r²SCAN+rVV10 run on InSiI5 in P21/m finished: cell volume per atom = 40 Å³ per atom
HSE06 hybrid DFT run on CaMnO2 in R-3m finished: theoretical Eg = 3.9 eV
r²SCAN+rVV10 run on potassium tetrabromoindate in Pnna finished: ρ = 3.80 g cm⁻³, energy relative to the most stable decomposition products = -3 meV per atom, cohesive energy (E_coh) = 2.92 eV/atom
r²SCAN+D4 run on AlNbCl8 in Cmcm finished: lattice energy (E_latt) = 88.8 kJ mol⁻¹